crystal & case & functional & remark & adsorption energy penalty vs. the clean surface (positive = weaker binding) [eV] \\
\hline
CH$_{3}$OH adsorbed on Ru(0001) with a precoverage of 5.9 C$_{2}$H$_{5}$ nm⁻² & slab cell with a surface area of 1.02 nm² & optB88-vdW//rev-vdW-DF2 & the same calculation in rev-vdW-DF2 missed its lab check on clean surfaces; it binds differently on the clean surface & 0.39 \\